Computed values

SevenNet-0 (machine-learned potential) gives Ba2ScBiO6 in R-3 (+1% biaxial strain in the (0001) plane) a strain energy per atom of 2.083 meV per atom and a mean biaxial stress (tension positive) of 2.160 GPa.
r²SCAN predicts that tetragonal LiAgGa$_{2}$S$_{4}$ in I$\bar{4}$2m ((001) plane strained biaxially by +2.4%, remaining dimensions unchanged) has a strain energy per atom of 9.784 meV per atom and a mean biaxial stress (tension positive) of 3.000 GPa.
optB88-vdW predicts that tetragonal Ba$_{2}$Ag$_{2}$SeTeF$_{2}$ in P4mm (+1.5% equibiaxial strain in (100)) has a strain energy per atom of 2.818 meV per atom and a mean biaxial stress (tension positive) of 1.212 GPa.
r2SCAN+SOC predicts that monoclinic HfSnO$_{4}$ in C2/c (+1.5% equibiaxial strain in (100)) has a strain energy per atom of 6.473 meV per atom and a mean biaxial stress (tension positive) of 5.925 GPa.